BAs (F-43m) with Be on 6.25% of the B sites (2.3×10²¹ cm⁻³), periodic array of neutral dopants, at the undoped r2SCAN lattice, no spin-orbit coupling by TASK on r2SCAN geometries (remark: not checked against measurements) => zone-folding-corrected Fermi velocity ratio vF(doped)/vF(undoped band) 0.98, spectral weight of the band crossing EF after unfolding 85 %, Be contribution to the band at the Fermi level 4.6 %, percentage contribution of the replaced atom to the undoped band at the Fermi level 2.6 %
baddeleyite-type HfO2, rhodium substitutional on hafnium, charge +2, spin 3/2, about C1 symmetry, nucleus: O with 1 Rh at 1.90 Å and 2 Hf at 2.13 Å, 1.9 Å from the atom with the most spin by PBEsol on HSE06 geometries (remark: a lower, rearranged state exists) => ¹⁷O A_iso -2.92 MHz, axial component of the ¹⁷O hyperfine tensor, (A∥ − A_iso)/2 -6.77 MHz, nuclear quadrupole coupling constant of ¹⁷O -5.59 MHz, Voronoi atomic spin population ρ 0.141 electrons
Pb2ZrTiO6 (space group R3m), vanadium substitutional on lead, 3a site, CN = 9 (O), d_avg = 2.77 Å by r2SCAN => N_unpaired (q = +3) 0.0, N_unpaired (q = +1) 2, N_unpaired (q = 0) 3, N_unpaired (q = -2) 3, V local moment for q = +1 (PAW sphere) 1.82 μB, V local moment for q = 0 (PAW sphere) 2.53 μB
non-crystalline In-Ga oxide of metal composition In:Ga = 3:1, In atom (bonded to 6 O; 4.00 Å from the defect) at interstitial H (charge -1; as a hydroxyl; nearest metals In at 2.5 Å, In at 2.6 Å, In at 2.8 Å, In at 3.0 Å and In at 3.3 Å) by LAK on r2SCAN geometries (remark: such values missed their lab check, which had only other elements; a learned potential made the glass; it may ionize in a larger cell; metals trap two of the electrons, and in HSE06 such forms are almost never as stable as charge +1) => C_Q(¹¹⁵In) -125 MHz
bare Ir(111) facet, reaction O2 → O* + O* (dissociative adsorption), surface cell area 1.02 nm² by RPBE//r2SCAN+rVV10 (remark: not checked against measurements) => adsorption energy before reaction, E(adsorbed) − E(separated) -0.71 eV, reaction energy at the most stable site found, from separated reactants to product -2.67 eV
non-crystalline In-Ga oxide of metal composition In:Ga = 1:1, O atom (bonded to 4 In; to 5 In without the defect; 3.68 Å from the defect) at an O vacancy holding one H (charge -1; as H on metal; the missing O was bonded to 3 In and 1 Ga; nearest metals Ga at 1.9 Å, In at 2.4 Å, In at 2.6 Å, In at 2.7 Å and In at 3.1 Å) by r2SCAN (remark: not checked against measurements; a learned potential made the glass; it may ionize in a larger cell; metals trap two of the electrons, and in HSE06 such forms are almost never as stable as charge +1; includes a lasting rearrangement of the glass; without the cell's charged background, about 0.2 eV higher per unit of positive charge; with the core hole its sign may differ) => initial-state O 1s binding energy relative to the average for oxygen in the defect-free film 0.24 eV, change in the atom's initial-state O 1s binding energy on introducing the defect 0.04 eV
gaseous SiCpF2, name: (cyclopentadienyl)difluorosilicon by ωB97M-V//ωB97X-D3(BJ) => negative-ion energy change on relaxing from the neutral's geometry -0.99 eV
the reaction Ni(cyclo[CCHCHCHCH])(NO)* → Ni(NO)* + cyclo[CCHCHCHCH]* on Ni(111) by harmonic transition-state theory on RPBE//rev-vdW-DF2 (remark: a ligand is bound by another atom than usual; an adsorbate's ring lies on the surface, and has nearly left its metal; close to its periodic image, so may depend on the cell's size) => log₁₀ of the forward rate constant kf (s⁻¹) at 200 °C 0.5, log₁₀ of the forward rate constant kf (s⁻¹) at 300 °C 2.6, log₁₀ of the forward rate constant kf (s⁻¹) at 400 °C 4.1
Ti substituting Si at the Σ3 (112)[1-10] symmetric tilt GB in Fm3̄m fluorite CoSi2, 1.04 nm² per solute atom by PBEsol (remark: not checked against measurements; the fracture surfaces are metastable) => free-surface minus interface segregation energy per solute atom (Rice-Wang, negative = embrittling), with the most stable site on either fracture surface -0.49 eV
zircon (ZrSiO4), cadmium substitutional on silicon by HSE06 (remark: a further charge may be stable) => highest thermodynamically stable charge state 2 e, q_min (lowest stable charge state) -2 e
amorphous mixed oxide of indium, gallium and zinc in the atomic proportions 2:3:1, In atom (with a share of the trapped electrons; neighbours O at 2.12, 2.19, 2.21 and 2.49 Å; nearest metal In at 2.70 Å; 3.76 Å from the defect) at interstitial H (charge -1; as a hydroxyl; nearest metals Ga at 2.4 Å, Ga at 2.5 Å, In at 2.6 Å, Ga at 2.8 Å and In at 3.2 Å) by HSE06 ΔSCF on r2SCAN geometries (remark: not checked against measurements; a learned potential made the glass; the structure isn't a minimum in HSE06; metals trap two of the electrons, and in HSE06 such forms are almost never as stable as charge +1; without the cell's charged background, about 0.2 eV higher per unit of positive charge) => In 3d chemical shift in binding energy, referenced to the average of all In sites in the defect-free film -0.24 eV
zero-bias MIM junction of FE HfO2(111) (Pca2_1) with Ru(0001) on both sides, 6 cation planes thick, hcp Ru strained to fit the film, abrupt single-domain model, polarization counted from cubic fluorite, with 1/2 O added and 1/2 H added for each outermost cation at its top interface, polarized toward the top interface by r2SCAN+rVV10 (remark: not checked against measurements) => out-of-plane electric field E_film (negative if opposed to the polarization P) 1.6 MV/cm
H-covered GaN(0001), neutral Sb atom on N's site, H on three top atoms in four, 1.05 nm² cell by r2SCAN+rVV10 (remark: this method missed its lab check; includes a rearrangement of the surface; other bonds change too) => E_seg(6→2), negative = favourable -5.15 eV
amorphous mixed oxide of indium, gallium and zinc in the atomic proportions 2:1:2, O atom (bonded to 3 In and 1 Ga at 1.86 to 2.35 Å), quenched sample no. 5, free of defects by LAK on r2SCAN geometries (remark: such values missed their lab check; a learned potential made the glass; the sign means little, as η is near 1) => ¹⁷O quadrupolar coupling constant C_Q -2.00 MHz
the reaction Ru(tmm)(CO)3* → Ru(CO)3* + tmm* on Ru(10-15) precovered with 8.9 NH per nm², 1.69 nm² cell, tmm: trimethylenemethane by RPBE//rev-vdW-DF2 (remark: no saddle, as the path falls straight to the products; the reactant is unbound in this method, so this means little) => energy of the highest point on the proposed path relative to the adsorbed reactant 0.10 eV
zero-bias MIM junction of FE Hf0.5Zr0.5O2(001) (Pca2_1) with Cr(110) on both sides, film: 8 cation layers, ordered alloy, single domain, electrodes: BCC Cr strained to film, interfaces: abrupt, polarization reference: cubic fluorite by PBEsol on r2SCAN+rVV10 geometries (remark: the same calculation in HSE06 missed its lab check; the electrode is strained by up to 5.4%) => conduction-band offset from the electrode Fermi level (P away from the interface) 1.40 eV, electron injection barrier at the electrode to which the polarization points 1.69 eV, hole barrier Φh at the interface with negative bound polarization charge 2.65 eV, Φp (P pointing toward the interface) 2.37 eV
parallel GaSe-type InS/ZrSe2 heterobilayer (InS on top) in AbC/BccB stacking, registry given bottom first, anions in caps, strained to a shared lattice constant a by r2SCAN+rVV10 (remark: not checked against measurements) => E_VBM(Γ) − E_vac (top side) -6.112 eV, proportion of the valence-band-edge state localised in layer 1 from the bottom 100 %, proportion of the valence-band-edge state localised in layer 2 from the bottom 0.00 %, CBM at M vs. vacuum (top surface) -5.178 eV, fraction of the CBM state localized on layer 1 from the bottom 99 %, fraction of the CBM state localized on layer 2 from the bottom 1 %
pristine (010) face of beta-Ga2O3, gain peak (mostly the Mo-O stretch of O bonded to Mo) in the infrared difference spectrum (after less before, reacting groups only, field normal to the surface, 20 cm-1 line width) of the step MoO2Cl2 → MoO2Cl* + Cl*, 1.4 nm² supercell by r2SCAN+rVV10 (remark: not checked against measurements; other bonds also changed, which the equation doesn't show; the product may have lower forms) => IR intensity gained per cell (single-line equivalent at equal height) 61 km/mol
interstitial O atom in the vicinity of the a-HfO2/a-In3GaZn2O8 interface, 5.8 Å into the amorphous In3GaZn2O8 from interface 2, bonded to 1 O at charge +2, bonded to 1 Ga + 2 In + 1 Zn at charge -2, Fermi level at the VBM of amorphous In3GaZn2O8, against O2 molecules by r2SCAN (remark: one site in one model; the defect moves or rebonds away from this site; its depth differs with its charge; not checked against measurements) => formation energy of the -1 charge state 1.87 eV
PdSi (space group Pnma), MnP-type cell with c > a > b, [010] shear loading on (101), otherwise stress-free by r2SCAN => small-strain shear modulus 84 GPa
low-cristobalite SiO2(101) (single-silanol coverage: 4.9 nm⁻²), band of the O-H stretch of hydrogen-bonded OH bonded to Si (the lower in wavenumber of 2 such; one mode per cell) at the reacting site after the step O-SiMe3* + ZrCp(NMe2)3 → O-Zr(C5H5)(NMe2)2* + SiMe3(NMe2) (earlier: SiMe3(NMe2) binds at O-H and loses NMe2 as HNMe2), 1.6 nm² supercell by r2SCAN+rVV10 (remark: such values missed their lab check in r2SCAN+rVV10; the product may have lower forms) => ν̃_harm 2574 cm-1, harmonic frequency with H replaced by D 1899 cm-1
the gas-phase abstraction Ta(CH3)3Cl2 + CH3 → Ta(CH3)3Cl + CH3Cl by transition-state theory with Eckart tunneling on PW6B95-D3(BJ)//ωB97X-D3(BJ) (remark: not checked against measurements; strong spin-orbit coupling is left out) => log₁₀[k∞(100 °C)/(cm³ molec⁻¹ s⁻¹)] -22.4, log₁₀[k∞(200 °C)/(cm³ molec⁻¹ s⁻¹)] -20.3, log₁₀[k∞(300 °C)/(cm³ molec⁻¹ s⁻¹)] -18.8, log₁₀[k∞(400 °C)/(cm³ molec⁻¹ s⁻¹)] -17.8
4H-SiC, complex formed by a nitrogen interstitial defect and an arsenic substitutional on silicon, 4H polytype, charge +1, C1 symmetry, local vibrational mode: the 3rd highest of 4 by PBEsol at r2SCAN's lattice (remark: may lie within the host's longitudinal optical band) => ν_harm 985 cm-1
MgF2(110) facet, reaction Mg(OCH3)2* → Mg vacancy + Mg(OCH3)2(g) at a top Mg atom (originally bonded to 5 F), surface unit cell of 1.58 nm² by RPBE//r2SCAN+rVV10 (remark: not checked against measurements; a state may be metastable) => energy change on desorption of the etch product 3.84 eV
scission of the Hf–O linkage in Hf(OH)3–OZr(OH)3 (cluster representing doped or mixed HfO2) by HF in the presence of H3O⁺ in water, 3 further explicit waters, etchant at 1 mol/L, its parts already together, a second alternative to the lowest path found, a path on which the metal first binds the new group by ωB97M-V/SMD//B3LYP-D4 (remark: this method missed its lab check; the metal has fewer neighbors than in many solids, so may react far more easily than its film; the metal may hold too few waters; ωB97M-V's barriers on metals are below measured ones; forms with a further bridge, which can be much lower, were left out) => Gibbs free energy of activation ΔG‡ at 25 °C for the greatest climb from the reactants or any previously reached minimum 60.2 kJ mol⁻¹
homogeneous gas-phase protolytic reaction between Sn(CH3)3(NH2) and NH3 producing Sn(CH3)2(NH2)2 and CH4 by PW6B95-D3(BJ)//ωB97X-D3(BJ) => ΔH_rxn at 298 K -26.4 kJ mol⁻¹
clean anatase TiO2(101) surface, Cl atom (bonded to Mo; one of 2 alike) of intact adsorbed MoOCl4, θ = 0.86 nm⁻² by r2SCAN on r2SCAN+rVV10 geometries (remark: partly dissociated, with a bond stretched by over 18%; at best metastable, as a reacted form is lower; less sure, as electrons probably drifted into a level that the hole pulls down) => Cl Bader charge (core-hole state, incl. hole charge) 0.12 e, adsorbate Bader electron gain in the core-hole state (overstates charge transfer) 0.33
Nb2N (space group P-31m), antimony substitutional on niobium, rich limits from the elemental reference phases or the onset of spontaneous vacancy formation, neglecting secondary compound phases by optB86b-vdW on r2SCAN geometries (remark: not checked against measurements) => Sb impurity formation energy in the Nb-rich limit, referenced to bulk Sb 3.76 eV, Sb impurity formation energy in the N-rich limit, referenced to bulk Sb 2.19 eV
a free-standing (111) film of 5 cation layers cut from non-polar orthorhombic (Pbcn) ZrO2, indexed on a 5.0 × 5.6 × 5.2 Å cell, with 1 HF taken up on each face per 48 Å² cell by r2SCAN+rVV10 (remark: not checked against measurements; the Pbcn crystal isn't quite a minimum; the bare film is only metastable; it may have no barrier to the lower form; only metastable) => binding energy per adsorbed HF relative to the pristine film (negative for favorable binding) -2.571 eV
γ-InSe (R3m) doped with As on 2% of the Se sites (3.4×10²⁰ cm⁻³), bulk layered, fixed cell of the undoped crystal (r2SCAN+rVV10), periodic neutral dopants, lower-half site (along z) with 3 In nearest neighbors, 3m site, SOC excluded by LAK on r2SCAN+rVV10 geometries (remark: not checked against measurements; another form is close in energy, and other methods may prefer it) => spectral weight of the band crossing EF after unfolding 68 %, As contribution to the band at the Fermi level 12 %, percentage contribution of the replaced atom to the undoped band at the Fermi level 1.4 %
GaN(0001), with NH2 on three in four of the top Ga atoms and NH3 on the rest, after replacing 1.0 NH2 per nm² by Br, 1.05 nm² cell by r2SCAN+rVV10 (remark: from a provisional projection; the polar slab has an unscreened field) => pre-modification mean ICOHP of the back bonds to N that survive, at surface Ga that becomes bonded to 1 added Br -5.66 eV, avg. ICOHP (Ga–N back bonds, intact), after modification, surface Ga bound to 1 added Br -5.96 eV
CO adsorbed on Ru/Si-terminated CsCl-type RuSi(110) precovered with 6.2 CO per nm², 0.97 nm² surface supercell by optB88-vdW//rev-vdW-DF2 (remark: the same calculation in rev-vdW-DF2 missed its lab check on clean surfaces) => adsorption energy (negative values indicate binding) -1.32 eV, E_ads − E_ads(clean surface), positive if weaker 0.39 eV